Q: What does mBJ give for AlB2N3 (space group Cm) (at 2 GPa) (remark: doubtful)?
A: The mh* (harmonic average over directions) is 1.140 mₑ.

Q: What does GGA-PBEsol give for Pt₅NiGe₃Si (space group Amm2, orthorhombic) (under uniaxial strain of -1% in the [100] direction)?
A: The maximum first-shell Ge–neighbour separation r_max is 2.645 Å and the average strain perpendicular to the loading direction is 0.440 %.